Pb3MgS4 in P4/mmm, tetragonal, under biaxial strain of +1% in the (001) plane by PBEsol => E_strain 2.234 meV atom⁻¹, average in-plane normal stress (+ tensile, − compressive) 1.479 GPa